Computed values

At the transition-state theory on rev-vdW-DF2//r2SCAN+rVV10 level, the reaction SiH3(NiPr2) → SiH3* + NiPr2* (SiH3(NiPr2) = (diisopropylamino)silane) on clean (110) facet of W (supercell area 1.13 nm², p_gas = 10 Pa) (remark: this method missed its lab check on sticking probabilities; the product can fall back, so it assumes a further step that takes 1 s; with estimated vibrations) shows a log10 of the net rate per site in s⁻¹, ignoring competing reactions (150 °C) of -1.8, a log10 of the net rate per site in s⁻¹, ignoring competing reactions (250 °C) of -1.4, a log10 of the net rate per site in s⁻¹, ignoring competing reactions (350 °C) of -1.1 and a log10 of the net rate per site in s⁻¹, ignoring competing reactions (450 °C) of -0.9.
At the HSE06 on r2SCAN geometries level, the inversion domain boundary of the type IDB* on (11-20) in InAs (space group P63mc) (remark: not checked against measurements) shows a fault energy of 171 mJ/m².
According to r2SCAN-D4/SMD//B3LYP-D4, Si–Br bond scission via acid hydrolysis with H3O⁺(aq) in the post-halogen-etch silicon model cluster SiH(SiH3)2–Br (plus 3 explicit H2O, etchant conc. 1 M, proceeding associatively) (remark: this method missed its lab check; probably too high, as the hydronium must stay beside the bond) has a Gibbs energy barrier at 25 °C (largest rise from the reactants or any minimum reached first) of 55.9 kJ/mol and a log10 of the Eyring rate per bond in s⁻¹ (25 °C, 1 mol/L of etchant) of 3.0.
According to DD-PBE0 on HSE06 geometries, C on Si's site next to Zn on Si's site in diamond cubic Si (space group Fd-3m) (charge -1, spin 1/2, about Cs symmetry, nucleus: Si with 4 Si at 2.35 to 2.36 Å, 3.88 Å from the atom with the most spin, mean of 2 alike) (remark: the isotropic part lacks core polarization) has an isotropic ²⁹Si hyperfine coupling a of -7.97 MHz and an axial ²⁹Si hyperfine coupling b (A∥ = a + 2b) of -2.65 MHz.
At the r2SCAN+rVV10 level, 4H-structured CdHfO3 (at equilibrium lattice parameters) (remark: not checked against measurements; the 4H hexagonal cell's phonons weren't tested) shows an energy relative to the perovskite phase of 427.3 meV per formula unit.
At the ωB97M-V//ωB97X-D3(BJ) level, gaseous C4H3N2 (SMILES [c]1cnccn1) (remark: not checked against measurements) shows an adiabatic ionization energy of 8.01 eV.
At the HSE06 on r2SCAN geometries level, a Zn atom (bonded to 4 O; 3.10 Å from the defect) at interstitial H (charge -1; as a hydroxyl; nearest metals Ga at 2.5 Å, In at 2.7 Å, Ga at 2.8 Å, In at 3.0 Å and Zn at 3.1 Å) in amorphous multicomponent oxide with In, Ga and Zn cations in a mole ratio of 1:1:2 (remark: such values missed their lab check; a learned potential made the glass; the structure isn't a minimum in HSE06; metals trap two of the electrons, and in HSE06 such forms are almost never as stable as charge +1; includes a lasting rearrangement of the glass) shows a quadrupole coupling C_Q of ⁶⁷Zn of 35.3 MHz.
At the HSE06 on r2SCAN geometries level, an O atom (bonded to 3 In and 1 Zn at 2.04 to 2.40 Å) in amorphous multicomponent oxide with In, Ga and Zn cations in a mole ratio of 2:1:1 (undefected host, quenched structure no. 7) (remark: such values missed their lab check; a learned potential made the glass) shows a quadrupole coupling C_Q of ¹⁷O of 2.83 MHz.
According to r2SCAN-D4//ωB97X-D3(BJ), gaseous Si(O)MeCl (name: chloro(methyl)oxosilicon) (remark: not checked against measurements) has a vertical ionization energy of 10.47 eV, an adiabatic ionization energy of 9.97 eV, an adiabatic electron affinity of 1.17 eV and an anion vertical detachment energy of 2.22 eV.
At the r²SCAN level, interstitial carbon (C_i) diffusion in titanium monosilicide (TiSi) (space group Pnma) (C at the maximum of the energy profile for [010] diffusion, with 2 Ti and 2 Si as neighbors) shows a shortest C-Ti distance of 1.92 Å, a shortest C-Si distance of 1.95 Å, a distance of C from the nearest ideal Ti site of 1.59 Å and a length of C's hop of 2.73 Å.
According to GGA-PBEsol, H interstitial at the coincidence-site interface between Si-terminated NiSi2(111) and Ta-terminated WC-type TaN(0001) (Γ = 1/0.88 atoms/nm², 7:12 interface supercell, twisted by 10.9°, TaN lattice strained -1% and -1%) (remark: the same calculation in r2SCAN missed its lab check; an idealized interface, with no sites tried inside the TaN; the conductor would break within itself first) has a Rice-Wang change in the work of separation per solute atom (negative if embrittling) (solute on the TaN fracture surface) of -1.09 eV.
According to ωB97M-V//ωB97X-D3(BJ), gaseous RuI2(CO)4 (name: tetracarbonyldiiodoruthenium) (remark: not checked against measurements) has a vertical ionization energy of 8.46 eV, an adiabatic ionization energy (the cation is rearranged) of 8.03 eV and an adiabatic electron affinity (the anion is in loosely held pieces) of 1.71 eV.